DFT results

## ordered TaAs1.5P0.5 (C2/m), lead on the arsenic site (PbAs) (8-fold site), sublattice concentration 1/18
PBEsol results
substitution energy: 2.32 eV

## ZnNiIrNb (I-4m2), cobalt on the nickel site (CoNi), sublattice concentration 1/8
HSE06 results
remark: doubtful: it includes the strain energy of another functional's geometry
substitution energy: 0.64 eV

## tetragonal HfSrO3 (I4/mcm), rhodium on the strontium site (RhSr), sublattice concentration 1/6
SOGGA results
substitution energy: 9.16 eV

## BiHg4S2Cl5 (P2_1), zinc on the mercury site (ZnHg) (site 2 of 4), sublattice concentration 1/8
r2SCAN results
substitution energy: -1.09 eV

## Zr2S (P6_3/mmc), hafnium on the zirconium site (HfZr), sublattice concentration 1/16
r²SCAN+SOC results
substitution energy: 0.11 eV

## NiGa5 (I4/mcm), Pt substituting for Ni, 1 in 4
r²SCAN+rVV10 results
substitution energy: -0.80 eV

## Cu2SrO3 (Cmmm), lithium on the copper site (LiCu), sublattice concentration 1/12
r2SCAN results
substitution energy: -2.06 eV

## NiV7 (I4/mmm), manganese on the nickel site (Mn_Ni), sublattice concentration 1/4
MACE-MPA-0 (machine-learned potential) results
substitution energy: -0.34 eV

## RhZr4Ge (I422), antimony on the germanium site (SbGe), sublattice concentration 1/4
AM05 results
remark: doubtful: it includes the strain energy of another functional's geometry
substitution energy: 0.50 eV

## PuNi5 (P6/mmm), Co substituting for Ni (6-fold site), 1 in 30
SOGGA results
remark: doubtful: it includes the strain energy of another functional's geometry
substitution energy: 0.12 eV

## B4P2AsSb (P-4m2), sulfur on the arsenic site (SAs), sublattice concentration 1/8
HSE06 results
remark: doubtful: it includes the strain energy of another functional's geometry
substitution energy: 1.59 eV

## ordered ZnS0.5Se0.5 (Pm), antimony on the sulfur site (SbS) (site 1 of 3), sublattice concentration 1/6
PBEsol results
substitution energy: 2.79 eV

## SiSe2 (P21/c), Pd substituting for Si (site 2 of 2), 1 in 8
rVV10 results
substitution energy: 1.87 eV

## Y2CBr2 (R-3m), germanium on the carbon site (GeC), sublattice concentration 1/7
PET-OMat-S+D3(BJ) (machine-learned potential) results
substitution energy: 0.08 eV

## Ga3Al4P7 (Imm2), In substituting for Al (site 1 of 2), 1 in 8
r2SCAN results
substitution energy: 0.84 eV

## BiAu3Sr4 (I4/mmm), palladium on the gold site (PdAu) (site 1 of 2), sublattice concentration 1/15
PBEsol results
substitution energy: 0.64 eV

## Sn2CoMg6 (P-62m), aluminum on the magnesium site (AlMg) (13-fold site), sublattice concentration 1/18
r2SCAN results
remark: doubtful
substitution energy: 0.22 eV

## B3As2Sb (I-4m2), phosphorus on the arsenic site (PAs), sublattice concentration 1/10
SevenNet-0 (machine-learned potential) results
substitution energy: -0.39 eV

## Ta5Si3 (Fmmm), palladium on the silicon site (PdSi) (9-fold site), sublattice concentration 1/12
HSE06 results
substitution energy: 1.37 eV

## Sn3GaRh4La2 (C222), bismuth on the tin site (BiSn) (4-fold site), sublattice concentration 1/9
r²SCAN+SOC results
remark: doubtful: it includes the strain energy of another functional's geometry
substitution energy: 0.64 eV

## AlGa2N2P (P6_3mc), silicon on the phosphorus site (SiP), sublattice concentration 1/6
PBEsol results
substitution energy: 1.25 eV

## delafossite PdCoO2 (R-3m), Ti substituting for Co, 1 in 7
LDA results
remark: doubtful: it includes the strain energy of another functional's geometry
substitution energy: -4.68 eV

## Ni3Si (Pm-3m), antimony on the silicon site (SbSi), sublattice concentration 1/8
r2SCAN results
substitution energy: 1.67 eV

## MnN (I4/mmm), boron on the nitrogen site (BN), sublattice concentration 1/16
PBEsol results
substitution energy: 1.31 eV